{"compound": "triclinic SrLaEuNbO6(-112)", "space_group": "No. 2", "method": "DFT-r2SCAN", "surface energy [J/m²]": 0.87}
{"compound": "stannite Cu2ZnSiTe4", "space_group": "I-42m", "system": "(101) surface", "method": "r2SCAN+rVV10", "surface energy [J/m²]": 0.56}
{"compound": "triclinic LiAg3O4(110)", "space_group": "No. 2", "method": "DFT-r2SCAN", "surface energy [J/m²]": 0.72}
{"compound": "triclinic AuPS4(01-1)", "space_group": "No. 2", "method": "r2SCAN+rVV10", "surface energy [J/m²]": 0.12}
{"compound": "hexagonal Sc3SiN2(10-10)", "space_group": "No. 194", "method": "DFT-r2SCAN", "surface energy [J/m²]": 1.38}
{"compound": "tetragonal CaCdSi2P4(101)", "space_group": "No. 82", "method": "DFT-r2SCAN", "surface energy [J/m²]": 0.75}
{"compound": "triclinic La4Bi2O9(1-11)", "space_group": "No. 1", "method": "DFT-r2SCAN", "surface energy [J/m²]": 0.53}
{"compound": "BeAs2", "space_group": "I4122", "system": "(100) surface", "method": "DFT-r2SCAN", "surface energy [J/m²]": 0.36}
{"compound": "Fe7Ge3", "space_group": "C2/m", "system": "(11-2) surface", "method": "DFT-r2SCAN", "surface energy [J/m²]": 1.39}
{"compound": "tetragonal BaIn2Al2(110)", "space_group": "No. 139", "method": "DFT-r2SCAN", "surface energy [J/m²]": 0.78}
{"compound": "hexagonal ScMn6Ge6(10-10)", "space_group": "No. 191", "method": "DFT-r2SCAN", "surface energy [J/m²]": 1.44}
{"compound": "tetragonal RbSmSe4(001)", "space_group": "No. 125", "method": "r2SCAN+rVV10", "surface energy [J/m²]": 0.44}
{"compound": "tungsten(310)", "method": "DFT-r2SCAN", "surface energy [J/m²]": 4.08, "experiment": "W (Im-3m): mean surface energy 2.9 J/m²"}
{"compound": "monoclinic silver orthovanadate(11-1)", "method": "DFT-r2SCAN", "remark": "may be polar", "surface energy [J/m²]": 0.50}
{"compound": "cubic AgZnMn4Se8(211)", "space_group": "No. 216", "method": "DFT-r2SCAN", "surface energy [J/m²]": 0.50}
{"compound": "tetragonal ScAsTe(001)", "space_group": "No. 129", "method": "r2SCAN+rVV10", "surface energy [J/m²]": 0.36}
{"compound": "monoclinic Cu2MgIn2S5(20-1)", "space_group": "No. 5", "method": "DFT-r2SCAN", "surface energy [J/m²]": 0.56}
{"compound": "rhombohedral RbCd4P3(10-14)", "space_group": "No. 166", "method": "DFT-r2SCAN", "surface energy [J/m²]": 0.37}
{"compound": "Ti2NbC", "space_group": "C2/m", "system": "(11-3) surface", "method": "DFT-r2SCAN", "surface energy [J/m²]": 2.10}
{"compound": "hexagonal CdAl12O19(10-12)", "space_group": "No. 194", "method": "r2SCAN+rVV10", "surface energy [J/m²]": 2.66}
{"compound": "orthorhombic Hf2ZrZnN(130)", "space_group": "No. 63", "method": "DFT-r2SCAN", "surface energy [J/m²]": 1.89}
{"compound": "AuCu3-type YbTl3(110)", "method": "DFT-r2SCAN", "surface energy [J/m²]": 0.63}
{"compound": "orthorhombic Gd(CN2)F(010)", "space_group": "No. 63", "method": "DFT-r2SCAN", "surface energy [J/m²]": 0.62}
{"compound": "Na13Cd3", "space_group": "Amm2", "system": "(001) surface", "method": "r2SCAN+rVV10", "surface energy [J/m²]": 0.29}